Computed values

Crystal, Space group, Case, experimental value, Method, Remark, Result
Rb2PdTe2, Immm, -, -, r2SCANh, -, calculated smallest direct gap 1.999 eV
WNiF6, "R-3, rhombohedral", -, -, HSE06 hybrid DFT, -, maximum local spin moment 1.792 μ_B
HfSn2Se6, C2/m, -, -, rVV10, without LO-TO splitting, highest-frequency Γ mode without LO–TO splitting 216 cm^-1
MoZnSrBaO6, "F-43m, cubic", -, -, DD-PBE0, -, calculated electronic band gap 3.97 eV
TiSn2S3Se3, "P3m1, trigonal", -, -, HSE06+D3(BJ), -, volume per atom 21.9 Å^3/atom
ScSeO, Cmce, -, -, DFT-LDA, -, DOS near E_F (about ±0.4 eV) 0.205 states/eV per atom
VTiC2, "P4/mmm, tetragonal", -, -, r2SCAN-L, -, DOS near E_F (about ±0.4 eV) 0.435 states/eV per atom; formation energy referenced to the Fm-3m phases of TiC and VC 13.17 meV per atom
AgSiP, R3m, -, -, DFT (PBEsol), -, volume per atom 20.1 Å^3/atom
Mo3TeS8, "R-3m, rhombohedral", -, -, vdW-DF-cx, -, DOS near E_F (about ±0.4 eV) 0.728 states/eV per atom; spin polarisation near the Fermi level 5.55 %; maximum local spin moment 0.415 μ_B
ScSi2NbO8, I-4, -, -, r2SCAN meta-GGA, without LO-TO splitting, highest-frequency Γ mode without LO–TO splitting 895 cm^-1
indium gallium zinc oxide (InGaZnO4), "R3m, rhombohedral", at 5 GPa, InGaZnO4 (R-3m) at ambient pressure: band gap = 3.5 eV (single crystal), GW (G0W0@r2SCAN), -, calculated smallest direct gap 3.330 eV
ZrAuGa2, P4/mmm, -, -, DFT-LDA, doubtful, average v_F 6.500 10⁵ m/s
YScIn2N4, I4/mmm, at 4 GPa, -, r2SCAN meta-GGA, -, calculated electronic band gap 0.55 eV
Ga2CdSc3, "P4/mmm, tetragonal", -, -, DFT (PBEsol), -, bulk modulus B_0 82 GPa
MgBeGe2P4, I-4, -, -, LAK, doubtful: it includes the strain energy of another functional's geometry, heat of formation -0.33 eV per atom
Al2GaP3, "C222, orthorhombic", -, -, DFT-LDA, -, volume per atom 20.1 Å^3/atom
AlMoTi2N2, "Imm2, orthorhombic", -, -, DFT (PBEsol), -, calculated electronic band gap 0.00 eV
ordered Mg0.25Cd0.5Hg0.25Se, "I-42m, tetragonal", -, -, PET-OMAD-S (machine-learned potential), without LO-TO splitting, highest-frequency Γ mode without LO–TO splitting 277 cm^-1
Pb7Si, "P-43m, cubic", -, -, DFT (PBEsol), -, heat of formation 0.37 eV per atom
CuAl2-type CuIn2, -, -, -, AM05, -, volume per atom 19.2 Å^3/atom
SnIrBaO6, "P312, trigonal", -, -, r2SCAN meta-GGA, not the ground state, volume per atom 15.8 Å^3/atom
IrLaSiO, "P4/nmm, tetragonal", -, -, HSEsol, doubtful, calculated electronic band gap 0.25 eV
ordered In0.25Ga0.75Se0.875S0.125, "P3m1, trigonal", -0.5% biaxial strain in the (0001) plane, -, rVV10, without LO-TO splitting, highest-frequency Γ mode without LO–TO splitting 296 cm^-1
AuPdRhZr, "Pmmm, orthorhombic", -1.6% uniaxial strain along [010], -, HSE06 hybrid DFT, -, DOS near E_F (about ±0.2 eV) 0.119 states/eV per atom; strain energy E_s 2.512 meV per atom; uniaxial tensile stress (negative in compression) -3.152 GPa